Computed values

According to rev-vdW-DF2, the reaction NHNH* → 2 NH* on Ir(100) has a N-N distance in the transition state (breaking bond) of 2.04 Å, a magnitude of the transition state's imaginary frequency (rigid slab) of 401 cm-1, a net Bader charge on the adsorbate in the transition state of -0.79 e and a zero-point correction to the forward barrier of -0.11 eV.

According to TASK, V_O near the a-HfO2/a-Al2O3 interface (1.9 Å into the amorphous HfO2 from interface 1, at a site bonded to 3 Hf) (remark: one site in one model; shallow levels aren't counted; the defect moves or rebonds away from this site; a lower structure may be missing) has a stable charge with the Fermi level at the VBM of amorphous HfO2 of 2 e and a stable charge with the Fermi level at the CBM of amorphous HfO2 of -2 e.

According to RPBE//rev-vdW-DF2, Ru(cyclo[C(CH2CH2)CHCHCHCH])* → Ru* + cyclo[C(CH2CH2)CHCHCHCH]* on Al/Ru-terminated RuAl(110) (remark: this method puts whole depositions too far uphill) has a reaction energy (each species adsorbed separately) of 0.97 eV.

According to rev-vdW-DF2, H2* → 2 H* on the (112) facet of tetragonal MoSi2, Si-terminated and precovered with 8.1 Cl per nm² (1.24 nm² cell) (remark: this method missed its lab check on clean surfaces' barriers; the layer has a lower arrangement that the search missed; the surface itself rearranges; counts from the reactant's rearranged layer; may include a further rebuilding of the surface; DFT didn't follow the whole path; it binds differently on the clean surface) has an energy of the transition state less that on the clean surface, both relative to the gas of 0.15 eV.

At the DFT-HSE06 level, a F_O center in hafnium silicate (HfSiO4) (I41/amd, tetragonal) (net spin 0 μB at charge +1 and 1 μB at charge 0) (remark: one charge is never the lowest (negative U); such energies were too low in their lab check) shows a vertical photoionization energy (electron release from charge 0) of 4.29 eV and a vertical emission energy if radiative (hole capture at charge 0) of 2.95 eV.

According to unimolecular rate theory on ωB97M-V//PBE0-D3(BJ), gaseous Rh(Me-amd)(CO)2 (10 Pa in 100 Pa of N2, Me-amd: N,N'-dimethylacetamidinate) (remark: this method missed its lab check on main-group rates) has a log10 of an upper bound on the total one-step unimolecular decomposition rate in s⁻¹ (300 °C) of 0.4.

According to DFT-r2SCAN, Al on Ga's site next to interstitial N in wurtzite GaN (P63mc) (charge +3, C3v symmetry, atom: the defect's Al, with 5 N and 3 Ga as neighbours) has a single-atom (Einstein) wavenumber (stiffest axis, with all other atoms held) of 497 cm-1, a single-atom (Einstein) wavenumber (middle axis, with all other atoms held) of 497 cm-1 and a single-atom (Einstein) wavenumber (softest axis, with all other atoms held) of 382 cm-1.

At the r²SCAN on r²SCAN+rVV10 geometries level, a surface O atom (bonded to H and Si, and to Hf of the adsorbate; donating an H bond to O; 3.8 Å below the adsorbate-free surface's top heavy atom) beside reacted Hf(OMe)4 (turned into C4H13HfO4 (with H from the slab, on O)) on amorphous SiO2 slab with 2.1 –OSiMe3/nm² and 2.1 OH/nm² on its surface (coverage 0.69 per nm²) (remark: one small patch, and a learned potential made the glass; the surface is metastable, as it has a lower form; other products may be lower) shows a Bader charge of O (ground state) of -1.47 e and a Bader charge of O (with the core hole, counting its charge) of -0.88 e.

According to rev-vdW-DF2, the band of the Si-N stretch of NH2 bonded to Si (mixed with the motion of the slab's own bonds; one mode per cell) at the reacting site after the step N-HfCl3* + N2H4 → N-HfCl2(NHNH2)* + HCl (earlier: HfCl4 binds at N-H and loses Cl as HCl) on β-Si3N4(0001) with surface densities of 6.0 nm⁻² for NH2 and 6.0 nm⁻² for NH (1.5 nm² cell) (remark: the product may have lower forms) has a mean length of the stretching bonds of 1.717 Å.

At the DFT-r2SCAN level, a Mg_Al-C_Al pair in sapphire (alumina) (charge +3, C1 symmetry, local vibrational mode: the 3rd highest of 3, mostly of atoms other than the defect's C) (remark: its lab check passed, but had no case like this; the ground state's spin is unsure) shows a harmonic wavenumber of 1056 cm-1.

According to RPBE//r²SCAN+rVV10, the reaction Zr* + 4 F* + Si(CH3)3(OCH3)(g) → Zr vacancy + ZrF3(OCH3)(g) + SiF(CH3)3(g) at a top Zr atom (originally bonded to 6 F) on amorphous ZrF4 (1.39 nm² cell) (remark: r2SCAN+rVV10 missed its lab check on which materials etch; one site of one small amorphous model) has an overall reaction energy per atom removed of 1.14 eV.

According to CCSD(T)//ωB97X-D3(BJ), the gas-phase ligand exchange RuCl4 + Zn(C2H5)2 → Ru(C2H5)Cl3 + Zn(C2H5)Cl (remark: not checked against measurements; a ground state's spin is unsure) has a reaction enthalpy at 298 K of -151.6 kJ/mol.

According to B3LYP-D4/C-PCM with no outer waters, Fe(C2H7NO)(OH)(H2O)2⁺ (aq) (distorted trigonal bipyramidal, quintet, ligand bound by 1 alcohol OH and 1 amine N, protonated at coordinated alcohol O; ligand, in any protonation state: ethanolamine) has a O-H bond length of the most positive H of 0.971 Å, a zero-point energy of 423.0 kJ/mol and a coordination number of Fe of 5.

According to DFT-HSE06, an O atom (bonded to 2 Si at 1.56 to 1.66 Å with an angle of 168°; 2.4 Å from the defect's centre; 3.2 Å into the amorphous SiO2 from the interface at the Ga face (0001) of GaN) at an O vacancy (charge +2; 2.5 Å into the amorphous SiO2 from the interface at the Ga face (0001) of GaN) in a stack of SiO2 on the polar faces of GaN (remark: one small model of the interface; a bond of the stack has broken; this charge may be bound only by the small cell) has an intrinsic-atomic-orbital (IAO) charge of O (ground state) of -0.88 e.

According to harmonic transition-state theory on r²SCAN+rVV10//rev-vdW-DF2, the dissociation of adsorbed PtCl2(CO)2 into adsorbed PtCl(CO)2 and adsorbed Cl on the Si-terminated (011) surface of PtSi (b < a < c setting) precovered with 5.7 I per nm² (1.58 nm² cell) (remark: the same calculation in rev-vdW-DF2 missed its lab check on clean surfaces' barriers; the barrier may be far too high, as the top wasn't joined to the reactant; any barrier to entering the layer is left out; no saddle, as the path falls straight to the products; may be too fast, as any rise to the separated fragments isn't counted) has a log10 of the reaction probability per collision from the gas (300 °C, if the layer doesn't block it) of -5.7.

At the r²SCAN with HSE06 band edges level, a Bi_Se center in zinc selenide (ZnSe) (with the pure elements as reservoirs) (remark: not checked against measurements) shows a formation energy with Fermi level in mid gap of 3.32 eV and a most stable charge with Fermi level in mid gap of 0.00 e.

According to DFT-HSE06, a Va_C-Si_C pair in 4H-silicon carbide (P63mc, hexagonal) (on the quasi-cubic site of C and the quasi-cubic site of C, net spin 0 μB at charge +2 and 1 μB at charge +1) (remark: such values missed their lab check) has a relaxation energy (charge +2, from the geometry of charge +1) of 0.56 eV, a Huang Rhys factor (charge +2, from the geometry of charge +1) of 14, an effective phonon energy (charge +2, along the +2/+1 configuration coordinate) of 34 meV, a relaxation energy (charge +1, from the geometry of charge +2) of 0.53 eV, a Huang Rhys factor (charge +1, from the geometry of charge +2) of 14 and an effective phonon energy (charge +1, along the +2/+1 configuration coordinate) of 35 meV.

According to DFT-r2SCAN, nitrogen trapped by the carbon vacancy in tantalum hemicarbide (Ta2C) (P-3m1, trigonal) (N next to 6 Ta, including the vacancy's formation, N taken from N2 gas, removed C referred to the pure element) (remark: not checked against measurements) has a solution energy (without zero-point energy) of -0.78 eV and a solution energy (with zero-point energy) of -0.76 eV.

According to HSE06 on r²SCAN geometries, InAlP2:Zn (P-4m2, 12.5% of Al sites, [Zn] = 1.4×10²¹ cm⁻³) (ordered alloy, periodic array of neutral dopants, at the undoped r2SCAN lattice, no spin-orbit coupling) (remark: this method missed its lab check) has an optical effective mass (undoped host with as many holes in rigid bands) of 0.667 m_e and a unscreened plasma energy (undoped host with as many holes in rigid bands) of 1.68 eV.

According to transition-state theory with Eckart tunneling on r²SCAN-D4//ωB97X-D3(BJ), the gas-phase silylation Cu(dmap)2 + SiHCl3 → Cu(SiCl3)(dmap) + Hdmap (Hdmap: 1-dimethylamino-2-propanol, dmap: 1-dimethylamino-2-propoxide) (remark: not checked against measurements) has a log10 of the rate constant in cm³ molecule⁻¹ s⁻¹ (100 °C, high-pressure limit) of -20.5, a log10 of the rate constant in cm³ molecule⁻¹ s⁻¹ (200 °C, high-pressure limit) of -19.5, a log10 of the rate constant in cm³ molecule⁻¹ s⁻¹ (300 °C, high-pressure limit) of -18.9 and a log10 of the rate constant in cm³ molecule⁻¹ s⁻¹ (400 °C, high-pressure limit) of -18.5.

At the transition-state theory on PBEsol level, a lone Zr adatom on stepped Pt(111) at the B step (triangular microfacet) (remark: the same calculation in r2SCAN+rVV10 missed its lab check on barriers; the adatom is metastable, as it's lower once it enters or rearranges the surface; the prefactor is assumed, and may be tenfold off; only a scale, as the barrier is under 3 kT) shows a rate per path of descending the step by exchange (25 °C) of 2.5e+11 s⁻¹, a rate per path of descending the step by exchange (100 °C) of 4e+11 s⁻¹, a rate per path of descending the step by exchange (250 °C) of 6.9e+11 s⁻¹ and a rate per path of descending the step by exchange (400 °C) of 9.4e+11 s⁻¹.

According to r²SCAN+rVV10 on rev-vdW-DF2 geometries, an ordered monolayer of the phosphonic acid C11H25O3P (R-PO(OH)2 → RPO3H* + ½ H2, R = undecyl) on unmodified nickel (111) (4.81 molecules per nm², 1 per cell) (remark: this kind of calculation missed its lab check; such changes were mostly too negative) has a change in work function on coating of -1.21 eV.

At the r²SCAN+rVV10 level, the reaction B-C + CH3OH → B-OCH3 + H-C of one molecule with one B-C bond in a-SiBCN containing 8 at.% H (Si28B24N54C8H10 cell) (at one 1.65 Å bond picked for a low transition state, with the attacked B bonded to 2 N and 1 C, and the leaving C to 3 B and 1 Si at angles of 103°, 113° and 117° to the bond) (remark: this method missed its lab check on reaction energies; the glass is a bond-switching model; this glass's gap and easiest reactions may be those of defects) shows a reaction energy (from the free gas and the empty glass, negative if favourable) of -1.20 eV.

At the r²SCAN on PBEsol geometries level, Cu on Nb's site at the 1/2⟨111⟩ screw dislocation in Nb (Im-3m) (Burgers vector 1/2⟨111⟩, line along ⟨111⟩, one defect per 8.5 Å of line) (remark: this method missed its lab check in other metals) shows a binding energy to the dislocation (positive if they attract) of 0.11 eV.

At the DD-r²SCAN level, a Tc_Zr center in m-zirconia (net spin 3 μB at charge 0 and 2 μB at charge -1) (remark: such barriers missed their lab check, and real ones can be far lower) shows a Marcus capture barrier (electron capture at charge 0) of 0.19 eV.

According to ωB97M-V/SMD//B3LYP-D4, the second transition state in the aqueous cleavage of the Si-Si bond of SiF2-Si on an edge of a ten-atom cage cut from silicon and capped with H, as on a (100) face (a cluster model of silicon) by OH⁻ with N(CH3)4⁺ (3 further explicit waters, etchant at 1 mol/L, its parts already together, associative path; at this point: Si-Si breaks) has a Si-Si Wiberg bond order (bond to the leaving group) of 0.10, an intrinsic atomic orbital charge on the central Si of 1.61 e and an intrinsic atomic orbital charge on the leaving Si of -0.43 e.

At the ωB97M-V//r²SCAN+rVV10 level, the etch reaction CaO(s) + 2 HCl(g) + 2 CO(g) → CaCl2(CO)2(g) + H2O(g) of bulk CaO (Fm-3m) (remark: only r2SCAN+rVV10 has a lab check's verdict) shows an overall reaction energy per atom removed of 0.22 eV.

At the DFT-HSE06 level, Ag on Sn's site in rutile SnO2 (P42/mnm) (charge 0, spin 1/2, about C2h symmetry, nucleus: Sn with 6 O at 2.02 to 2.07 Å, 3.21 Å from the atom with the most spin, mean of 2 alike) (remark: the isotropic part lacks core polarization) shows a principal ¹¹⁹Sn hyperfine value (smallest in size) of 161 MHz, a principal ¹¹⁹Sn hyperfine value (middle in size) of 170 MHz and a principal ¹¹⁹Sn hyperfine value (largest in size) of 172 MHz.

At the r²SCAN + Landauer transport level, Sn at the Σ11 (113)[1-10] symmetric tilt grain boundary in bcc Mo (substituting for Mo, 1.01 solute atoms per nm²) (remark: this method missed its lab check on pure metals' clean boundaries; may not be converged; the boundary changed form in its last relaxation) shows a specific resistance added to the clean boundary's of 0.013 fΩ m², a specific resistance of 0.871 fΩ m², a mean electron reflection probability of 51.5 % and a Landauer conductance per area of 0.5913 ×10¹⁵ S/m².

At the DFT-r2SCAN level, a Ga atom (neighbours O at 1.83, 1.87 and 1.95 Å; H at 1.53 Å; nearest metal Zn at 2.78 Å; 1.53 Å from the defect) at an O vacancy with one H 3.1 Å away (charge -1; as H on metal; the missing O was bonded to 1 Ga and 2 Zn; the metals nearest to the vacant site are Zn at 1.6 Å, Ga at 1.6 Å, Zn at 2.2 Å, Zn at 2.6 Å and In at 3.3 Å) in amorphous oxide with a metal composition of In:Ga:Zn = 2:1:1 (remark: such values missed their lab check; a learned potential made the glass; the structure isn't a minimum in HSE06; it may ionize in a larger cell; metals trap two of the electrons, and in HSE06 such forms are almost never as stable as charge +1; the sign means little, as η is near 1) shows a quadrupole coupling C_Q of ⁷¹Ga of 27.8 MHz and a field-gradient asymmetry η of 0.97.

According to LAK on r²SCAN geometries, an O atom (bonded to 2 In and 1 Ga; to 3 In and 1 Ga without the defect; 1.56 Å from the defect) at an O vacancy (charge +2; the missing O was bonded to 2 In and 1 Ga; nearest metals Ga at 1.3 Å, In at 2.4 Å, In at 2.5 Å, Zn at 2.9 Å and In at 3.3 Å) in amorphous oxide with a metal composition of In:Ga:Zn = 10:1:1 (remark: such values missed their lab check; a learned potential made the glass; includes a lasting rearrangement of the glass) has a quadrupole coupling C_Q of ¹⁷O of 3.87 MHz.

According to optB88-vdW//rev-vdW-DF2, CH2N adsorbed on CsCl-type RuSi(110), Ru/Si termination, Si precoverage 14.4 nm⁻² (0.97 nm² cell) (remark: the same calculation in rev-vdW-DF2 missed its lab check on clean surfaces) has a formation energy (against CH4(g), NH3(g) and H2(g)) of 0.48 eV and a change in adsorption energy from the clean surface (positive if weaker) of -0.55 eV.